Simulation summary

HSE06 predicts that the point defect Sb_{Se} (site 2 of 10) in a sheet of Hf3ZrTiSe10 (1 of 20 replaced) (remark: doubtful: it includes the strain energy of another functional's geometry) has a substitution energy of 2.78 eV.
PBEsol gives the point defect Co_{Ni} in rhombohedral Ca2Ni6GeC (R-3m) (1 of 24 replaced) a substitution energy of 0.36 eV.
PBEsol predicts that Cd substituting for Zn in La2FeZnC (P4/mmm) (1 in 6) (remark: doubtful) has a substitution energy of -0.05 eV.
r2SCAN gives Ru substituting for Ir in La5Ir2O12 (C2/m) (1 in 4) (remark: doubtful: the cells may be in different spin or electronic states, so their differences needn't come from the stated change) a substitution energy of -1.37 eV.
PBEsol predicts that As substituting for P in Hf2NiP (P-1) (1 in 8) has a substitution energy of 0.84 eV.
LDA predicts that the point defect Ir_{Co} in cubic MoCoGa (F-43m) (1 of 8 replaced) has a substitution energy of 0.24 eV.
PET-OMat-S (machine-learned potential) predicts that In substituting for Sb in Zr5Sb3As (P63/mcm) (1 in 12) has a substitution energy of 0.43 eV.
SevenNet-l3i5 (machine-learned potential) predicts that the point defect Pb_{Si} in rhombohedral V3Mn4Si (R-3m) (1 of 4 replaced) has a substitution energy of 3.72 eV.
MACE-MPA-0 (machine-learned potential) gives Ga substituting for Al (6-fold site) in Ca2Al2O5 (Ima2) (1 in 8) a substitution energy of 3.02 eV.
PBEsol predicts that the point defect Cr_{Be} in B3 BeSe (1 of 27 replaced) has a substitution energy of 2.51 eV.
SevenNet-l3i5 (machine-learned potential) predicts that the point defect Bi_{Si} in orthorhombic Ba2SiO4 (Pnma) (1 of 4 replaced) has a substitution energy of 7.95 eV.
HSE06 predicts that the point defect In_{Al} (site 2 of 2) in monoclinic Ga2AlN3 (Pm) (1 of 8 replaced) (remark: doubtful: it includes the strain energy of another functional's geometry) has a substitution energy of 3.51 eV.
PBEsol predicts that the point defect Zn_{Ga} in orthorhombic Y5Ru2Ga (Fmmm) (1 of 4 replaced) has a substitution energy of 0.64 eV.
vdW-DF predicts that the point defect Re_{V} in tetragonal scheelite BiVO4 (1 of 4 replaced) (remark: doubtful: it includes the strain energy of another functional's geometry) has a substitution energy of 4.53 eV.
HSE06 predicts that the point defect Au_{Ag} (next to 8 Ag and 4 Sn) in triclinic Ag5Sn2 (P-1) (1 of 20 replaced) has a substitution energy of -0.15 eV.
optPBE-vdW predicts that the point defect Hf_{Ti} (next to 1 Ti, 12 V and 3 Zr) in trigonal ZrTi3V8 (P3m1) (1 of 9 replaced) (remark: doubtful: it includes the strain energy of another functional's geometry) has a substitution energy of -0.22 eV.
AM05 gives the point defect Ge_{Sn} in stannite-type Cu2HgSnS4 (1 of 4 replaced) (remark: doubtful: it includes the strain energy of another functional's geometry) a substitution energy of 0.11 eV.
SOGGA11 predicts that the point defect Zn_{Hg} (site 1 of 2) in rhombohedral BeHg6Te7 (R3) (1 of 12 replaced) (remark: doubtful: it includes the strain energy of another functional's geometry) has a substitution energy of -0.30 eV.
r²SCAN+rVV10 gives the point defect Co_{Ag} in rhombohedral AgNCO (R-3) (1 of 6 replaced) a substitution energy of 0.07 eV.
r²SCAN+SOC gives the point defect Y_{Hf} (4-fold site) in trigonal Hf6PdAs2 (P31m) (1 of 18 replaced) (remark: doubtful: it includes the strain energy of another functional's geometry) a substitution energy of 0.58 eV.
PET-OMAD-S (machine-learned potential) gives Pt substituting for Ir in Y2IrSi (C2) (1 in 7) a substitution energy of -0.73 eV.
TPSS predicts that the point defect Sn_{Al} in cubic V3Al (Pm-3n) (1 of 8 replaced) (remark: doubtful: it includes the strain energy of another functional's geometry) has a substitution energy of 0.09 eV.
r²SCAN+D3(BJ)-ATM gives the point defect Au_{Hg} in rhombohedral HgRhF6 (R-3) (1 of 4 replaced) a substitution energy of 2.18 eV.
HSE06 predicts that the point defect Ta_{Ti} in tetragonal Ti2Rh (I4/mmm) (1 of 18 replaced) has a substitution energy of 0.37 eV.